Pd2PtCoSi4 (No. 6) by BLYP → ΔEf -0.38 eV/atom
Ga4Te3S (No. 65) by DFT-PBE (remark: doubtful: the gap is so narrow that the bands may be crossed or inverted) → computed energy band gap 0.06 eV